Simulation summary

P42/nmc-phase Hf0.5Zr0.5O2 whose cation sites are 3.12% Sr and whose O sites are 1.56% vacant, the vacancies compensating the dopant (in-plane lattice fixed to the polar phase's (111) plane at -2% biaxial strain, most stable orientation of this phase, one Zr16Hf15SrO63 special quasirandom structure) was studied in LDA (remark: not checked against measurements; the tetragonal cell is distorted, and is tetragonal only on average), where its short lattice constant of the pseudocubic cell equals 5.048 Å, its intermediate axis length of the pseudocubic unit cell equals 5.061 Å and its max(a_pc, b_pc, c_pc) equals 5.071 Å.
Within r2SCAN, P42/nmc-phase ZrO2 whose cation sites are 6.25% Ca and whose O sites are 3.12% vacant, the vacancies compensating the dopant (σ = 0, single SQS configuration, Zr30Ca2O62) (remark: not checked against measurements) is found to have a short lattice constant of the pseudocubic cell of 5.120 Å, an intermediate axis length of the pseudocubic unit cell of 5.124 Å and a max(a_pc, b_pc, c_pc) of 5.193 Å.
antipolar orthorhombic (Pbca) ZrO2 with Co on 3.12% of the cation sites and compensating vacancies on 1.56% of the O sites (stress-free, one quasi-random Zr31CoO63 cell) was studied in r2SCAN+rVV10 (remark: not checked against measurements), where its short lattice constant of the pseudocubic cell equals 5.029 Å, its intermediate axis length of the pseudocubic unit cell equals 5.093 Å and its max(a_pc, b_pc, c_pc) equals 5.253 Å.
Within PBEsol, antipolar Pbca-ZrO2 with 6.25% of the host cations replaced by cerium (in-plane lattice fixed to the polar phase's (001) plane at 0% biaxial strain, most stable orientation of this phase, one Zr30Ce2O64 special quasirandom structure) (remark: not checked against measurements) is found to have a short lattice constant of the pseudocubic cell of 5.054 Å, an intermediate axis length of the pseudocubic unit cell of 5.077 Å and a max(a_pc, b_pc, c_pc) of 5.274 Å.
Within HSE06, monoclinic (P21/c) ZrO2 with Ga on 12.5% of cation sites and F on 6.25% of anion sites (σ = 0, single SQS configuration, Zr28Ga4O60F4) (remark: not checked against measurements) is found to have a short lattice constant of the pseudocubic cell of 5.137 Å, an intermediate axis length of the pseudocubic unit cell of 5.150 Å and a max(a_pc, b_pc, c_pc) of 5.343 Å.
P21/c-phase ZrO2 with 3.12% of cation sites Ga, 3.12% of cation sites Sc and 1.56% of O sites vacant to compensate charge (σ = 0, single SQS configuration, Zr30GaScO63) was studied in HSE06 (remark: not checked against measurements), where its short lattice constant of the pseudocubic cell equals 5.151 Å, its intermediate axis length of the pseudocubic unit cell equals 5.186 Å and its max(a_pc, b_pc, c_pc) equals 5.306 Å.
antipolar orthorhombic (Pbca) HfO2 with Ce on 12.5% of the cation sites, with the dopants filling adjacent cation planes in turn, normal to the polar phase's a axis (no applied stress or strain, modeled with a Hf28Ce4O64 cell) was studied in r2SCAN+rVV10, where its short lattice constant of the pseudocubic cell equals 5.048 Å, its intermediate axis length of the pseudocubic unit cell equals 5.094 Å and its max(a_pc, b_pc, c_pc) equals 5.266 Å.
Within r2SCAN, monoclinic (P21/c) ZrO2 with Al on 3.12% of cation sites and F on 1.56% of anion sites (σ = 0, single SQS configuration, Zr31AlO63F) (remark: not checked against measurements) is found to have a short lattice constant of the pseudocubic cell of 5.149 Å, an intermediate axis length of the pseudocubic unit cell of 5.199 Å and a max(a_pc, b_pc, c_pc) of 5.345 Å.
P21/c-phase Hf0.5Zr0.5O2 with 12.5% of cation sites La, 6.25% of cation sites Ce and 3.12% of O sites vacant to compensate charge (σ = 0, single SQS configuration, Hf13Zr13La4Ce2O62) was studied in LDA (remark: not checked against measurements), where its short lattice constant of the pseudocubic cell equals 5.170 Å, its intermediate axis length of the pseudocubic unit cell equals 5.225 Å and its max(a_pc, b_pc, c_pc) equals 5.294 Å.
tetragonal (P42/nmc) HfO2 with Si on 6.25% of the cation sites (clamped to the polar phase's (001) plane at +1% biaxial strain, in its own lowest orientation, one quasi-random Hf30Si2O64 cell) was studied in r2SCAN (remark: not checked against measurements; the tetragonal cell is distorted, and is tetragonal only on average), where its short lattice constant of the pseudocubic cell equals 5.029 Å, its intermediate axis length of the pseudocubic unit cell equals 5.047 Å and its max(a_pc, b_pc, c_pc) equals 5.351 Å.
Within r2SCAN+rVV10, Si-doped monoclinic HfO2 (P21/c) with 3.12% of cation sites substituted (σ = 0, single SQS configuration, Hf31SiO64) (remark: not checked against measurements) is found to have a short lattice constant of the pseudocubic cell of 5.084 Å, an intermediate axis length of the pseudocubic unit cell of 5.147 Å and a max(a_pc, b_pc, c_pc) of 5.291 Å.
Gd-doped polar orthorhombic ZrO2 (Pca2₁) with Gd on 6.25% of cation sites and charge-compensating vacancies on 1.56% of O sites (in-plane lattice fixed to the polar phase's (001) plane at +3% biaxial strain, most stable orientation of this phase, one Zr30Gd2O63 special quasirandom structure) was studied in PBEsol (remark: not checked against measurements), where its short lattice constant of the pseudocubic cell equals 4.980 Å, its intermediate axis length of the pseudocubic unit cell equals 5.229 Å and its max(a_pc, b_pc, c_pc) equals 5.420 Å.